First-principles data

According to PBEsol, MoZrSi in #62 (r2SCAN-optimized geometry with lattice parameters b < a < c) has an a-axis ρ₀λ figure of merit in the constant-mean-free-path approximation of 17.0 ×10⁻¹⁶ Ω m², a product of bulk resistivity and electron mean free path for current along b, with constant mean free path of 24.7 ×10⁻¹⁶ Ω m², a (ρ₀λ)_c, constant mean free path of 20.5 ×10⁻¹⁶ Ω m² and a product of bulk resistivity and electron mean free path ρ$_{0λ}$ (constant λ, conductivity averaged over directions) of 20.3 ×10⁻¹⁶ Ω m².
According to LAK, AlAuLu in #189 (r2SCAN-relaxed structure) has an a-axis ρ₀λ figure of merit in the constant-mean-free-path approximation of 21.0 ×10⁻¹⁶ Ω m², a (ρ₀λ)_c, constant mean free path of 10.8 ×10⁻¹⁶ Ω m² and a product of bulk resistivity and electron mean free path ρ$_{0λ}$ (constant λ, conductivity averaged over directions) of 16.0 ×10⁻¹⁶ Ω m².
According to LAK, Rh$_2$YSi$_2$ in #139 (remark: not checked against measurements) has an a-axis ρ₀λ figure of merit in the constant-mean-free-path approximation of 19.7 ×10⁻¹⁶ Ω m², a (ρ₀λ)_c, constant mean free path of 11.4 ×10⁻¹⁶ Ω m² and a ρλ averaged over directions at constant λ of 15.8 ×10⁻¹⁶ Ω m².
At the HSE06 level, L12 NbZn3 in Pm-3m (remark: not checked against measurements) shows a ρ₀λ figure of merit in the constant-mean-free-path approximation of 14.9 ×10⁻¹⁶ Ω m².
At the HSE06 level, fluorite-type Al$_2$Pt (r2SCAN-relaxed structure) shows a ρ₀λ figure of merit in the constant-mean-free-path approximation of 8.14 ×10⁻¹⁶ Ω m².
According to PBEsol, ullmannite-type PdSbTe (r2SCAN-relaxed structure) has a ρ₀λ figure of merit in the constant-mean-free-path approximation of 19.8 ×10⁻¹⁶ Ω m².
According to PBEsol, Pb$_3$NiLu$_5$ in #193 (r2SCAN-relaxed structure) has an a-axis ρ₀λ figure of merit in the constant-mean-free-path approximation of 28.5 ×10⁻¹⁶ Ω m², a (ρ₀λ)_c, constant mean free path of 15.4 ×10⁻¹⁶ Ω m² and a product of bulk resistivity and electron mean free path ρ$_{0λ}$ (constant λ, conductivity averaged over directions) of 22.2 ×10⁻¹⁶ Ω m².
At the PBEsol level, δ-YH$_2$ (r2SCAN-relaxed structure) shows a ρ₀λ figure of merit in the constant-mean-free-path approximation of 15.1 ×10⁻¹⁶ Ω m².